First-principles data

Task: estimate the transition-state theory on PBEsol with r2SCAN+rVV10's prefactor result for Cu/Cu(111), single adatom at a B-type step with alternating Cu and Sn edge atoms (remark: the same calculation in r2SCAN+rVV10 missed its lab check on barriers; the adatom is metastable, as it's lower once it enters or rearranges the surface; the added element's arrangement is assumed; only a scale, as the barrier is under 3 kT).
Answer: rate per path of hopping on the terrace (25 °C) 1.1e+11 s⁻¹, rate per path of hopping on the terrace (100 °C) 2e+11 s⁻¹, rate per path of hopping on the terrace (250 °C) 3.8e+11 s⁻¹ and rate per path of hopping on the terrace (400 °C) 5.6e+11 s⁻¹

Q: What does transition-state theory on PBEsol give for Rh/Rh(111), single adatom at an A-type step (remark: the same calculation in r2SCAN+rVV10 missed its lab check on barriers; only a scale, as the barrier is under 3 kT)?
A: The rate per path of hopping on the terrace (400 °C) is 1.2e+11 s⁻¹.